Formula  System  Functional  Remark  Result
β-Si3N4 (0001) facet functionalized with NH2 at 6.0/nm² and NH at 6.0/nm²  surface N atom (bonded to H and Si, and to Mo of the adsorbate; donating an H bond to N; level with the adsorbate-free surface's top heavy atom) beside the adsorbed product of the step N-H* + Mo(NtBu)2(NMe2)2 → N-Mo(NtBu)2(NMe2)* + HNMe2, adsorbed at an areal density of 0.67/nm²  r²SCAN ΔSCF on r²SCAN+rVV10 geometries  its lab check passed, but had no case like this; the product may have lower forms  E_B(N 1s) (adsorbate-free surface E_vac = 0, calibrated to one experimental line) 400.84 eV; N 1s relative binding energy (substrate line set to zero) 0.42 eV; initial-state contribution to the substrate-referenced nitrogen 1s binding-energy shift 0.70 eV; ΔBE_final(N 1s) vs. substrate peak -0.28 eV
Si-terminated bare CoSi2(111) surface (outermost trilayer Si-Co-Si)  N atom (bonded to N and O) of intact adsorbed N2O, adsorbed at an areal density of 0.91/nm²  PBEsol ΔSCF on r²SCAN+rVV10 geometries  its lab check passed, but had no case like this; at best metastable, as a reacted form is lower  binding energy of the N 1s photoemission line (zero at the Fermi level, calibrated using one measured line) 399.65 eV
NH2/H-terminated Si(100)-(2×1) (one of each per dimer, all NH2 on the same side of the dimer row)  surface N atom (bonded to 2 H and Si, and to Al of the adsorbate; donating an H bond to N; 0.1 Å below the adsorbate-free surface's top heavy atom) beside intact adsorbed AlMe2Cl, adsorbed at an areal density of 0.85/nm²  HSE06 ΔSCF on r²SCAN+rVV10 geometries  its lab check passed, but had no case like this  E_B(N 1s) (adsorbate-free surface E_vac = 0, calibrated to one experimental line) 403.49 eV
Al2O3(0001) (α phase, clean surface)  N atom (in C2H6N; bonded to 2 C, and to Al of the surface) of reacted Ta(NMe2)5 (split into C8H24N4Ta (on Al and O) and C2H6N (on Al)), adsorbed at an areal density of 0.73/nm²  PBEsol ΔSCF on r²SCAN+rVV10 geometries  its lab check passed, but had no case like this; other products may be lower  E_B(N 1s) (adsorbate-free surface E_vac = 0, calibrated to one experimental line) 402.23 eV